Calculated properties

## SnMgAs2 [I-42d], same cell size and shape as MgGeAs2
GGA-PBEsol results
calculated Eg (direct): 0.864 eV

## CuCoFeCr [F-43m]
PET-OMat-S (machine-learned potential) results
c11: 138.2 GPa
c12: 183.4 GPa
c44: 86.39 GPa

## HfTa2N3 [P-6m2], same cell size and shape as Ta2NbN3
GGA-PBEsol results
density of states within about 0.4 eV of the Fermi energy: 0.317 states/eV per atom

## TiMnO4 [Cmmm], biaxially strained by +2.4% in the (100) plane
LAK results
calculated VBM–CBM gap: 1.08 eV

## CdFe2TiO6 [R3]
r2SCAN meta-GGA results
highest spin magnetic moment among all atomic sites: 4.040 μ_B

## HgZn2S2Te [P3m1]
PET-OMAD-S (machine-learned potential) results
polycrystalline shear modulus in the Voigt-Reuss-Hill approximation: 18.39 GPa
E_Hill: 49.67 GPa
c11: 76.78 GPa
c12: 37.37 GPa
c13: 40.88 GPa
c33: 116.7 GPa

## Ta2VC3 [I4/mmm]
DFT-LDA results
calculated VBM–CBM gap: 0.00 eV

## ordered PbSe0.5Te0.5 [P4mm], +1% strain applied along the [001] axis
MACE-MPA-0 (machine-learned potential) results
remark: without LO-TO splitting
ω_max(Γ): 101 1/cm

## PtHfSe4 [P-3m1]
rev-vdW-DF2 results
heat of formation: -0.85 eV atom⁻¹

## In3PAs2 [P3m1]
PET-OMat-S (machine-learned potential) results
polycrystalline shear modulus in the Voigt-Reuss-Hill approximation: 27.68 GPa
E_Hill: 70.36 GPa
c11: 93.72 GPa
c12: 32.41 GPa
c13: 26.98 GPa
c33: 101.1 GPa

## ordered PbS0.25Se0.75 [P-6m2]
r2SCAN meta-GGA results
remark: without LO-TO splitting
ω_max(Γ): 177 1/cm

## Sn7Ge [P-43m]
DFT-LDA results
density of states within about 0.2 eV of the Fermi energy: 0.074 states/eV per atom

## rutile magnesium fluoride [P4_2/mnm], biaxially strained by -0.5% in the (001) plane
GGA-PBEsol results
out-of-plane strain ε⊥ for the (001) orientation: 0.326 %

## ordered Ge0.5Sn2.5N4 [F-43m]
PW91 results
average volume per atom: 13.1 Å^3/atom

## alpha-Sn [Fd-3m]
GFN1-xTB (tight binding) results
theoretical Vickers hardness (Hv, empirical model): 2.578 GPa
speed of sound (longitudinal, polycrystalline): 3.775 km s⁻¹
polycrystalline transverse sound velocity: 1.727 km s⁻¹
Debye temperature from elastic constants: 178.1 K
measured: Debye temperature 210 K (gray, calorimetric, low-temperature limit); Sn (I41/amd): Knoop hardness 6.8 kgf/mm² (10 g load, mechanically polished), transverse speed of sound 1.67 km/s (293 K, isotropic solid); Sn (phase not stated): longitudinal speed of sound 3.32 km/s (bulk (plate) velocity)

## SnBi2CaO6 [R-3]
GGA-PBE results
remark: doubtful
hole conductivity effective mass (directional harmonic mean): 4.674 m0

## AuCr2GaO4 [C2/m]
SevenNet-0 (machine-learned potential) results
remark: not the ground state
min. optical phonon freq. at Γ (imag. as negative): -44.76 1/cm

## Zn2CdSeTe2 [Cm], (010) biaxial strain, ε∥ = +2.4%, ε⊥ = 0
vdW-DF2 results
electron effective mass m*: 0.04 m0

## ZrMoN2 [P-6m2], -0.5% biaxial strain in the (0001) plane
PET-OMAD-S (machine-learned potential) results
average volume per atom: 10.6 Å^3/atom

## Al2YScO6 [Fm-3m]
rSCAN results
electron effective mass m*: 0.71 m0

## carbon, two-dimensional crystal, in-plane uniaxial ε = -1%, ⊥ shortest lattice translation
AIREBO (force field) results
E_strained − E_unstrained: 2.264 meV/atom
uniaxial stress (tension positive): -2.902 N/m

## ordered Sn0.1Ge0.9 [Imm2]
GGA-PBEsol results
average volume per atom: 24.0 Å^3/atom

## ordered Hf0.25Ti0.75Ge0.5Si1.5 [P2], biaxially strained by -0.75% in the (001) plane
GGA-PBE results
unit-cell parameter a: 4.894 Å
cell length b: 8.405 Å
lattice parameter c: 5.023 Å
ρ_calc: 5.847 g/cm³
mean nearest-neighbour distance: 2.597 Å
shortest Si nearest-neighbour distance: 2.576 Å

## HfV3O8 [P2/m]
SCAN results
density of states within about 0.4 eV of the Fermi energy: 0.307 states/eV per atom
spin polarization near the Fermi level: 99.88 %
highest spin magnetic moment among all atomic sites: 1.159 μ_B

## NaKGe7 [P3m1]
PET-OMat-S (machine-learned potential) results
average volume per atom: 22.6 Å^3/atom

## NbMoO5 [Amm2], +2% biaxial strain in the (010) plane, other dimensions held
GGA-PBEsol results
remark: doubtful
magnetic moment per atom: 0.08 μ_B/atom

## ordered In0.5Al0.5N [P3m1], biaxially strained by -0.5% in the (0001) plane
GW (G0W0 from PBEsol) results
calculated Eg (direct): 1.916 eV
measured: In0.5Al0.5N (alloy, wurtzite, P63mc): optical gap 2.56 eV (film, sputtered on sapphire, degenerate n-type 10^20-10^21 cm-3, Burstein-Moss shifted)

## ordered ScIn0.5Ga0.5S3 [P-6m2]
HSE06 hybrid DFT results
calculated Eg (direct): 1.230 eV

## Al11Ga [Amm2]
PET-OMat-S (machine-learned potential) results
heat of formation: 0.02 eV atom⁻¹

## AlGa2Sc3N6 [Cm], (100) biaxial strain, ε∥ = +1.6%, ε⊥ = 0
AM05 results
electron effective mass m*: 0.31 m0

## HfVS2Se2, two-dimensional crystal
HSE06 hybrid DFT results
calculated VBM–CBM gap: 0.00 eV

## AlGa2As2Sb [P3m1]
GGA-PBEsol results
polycrystalline shear modulus in the Voigt-Reuss-Hill approximation: 35.10 GPa
E_Hill: 88.65 GPa
c11: 114.5 GPa
c12: 41.37 GPa
c13: 31.06 GPa
c33: 124.7 GPa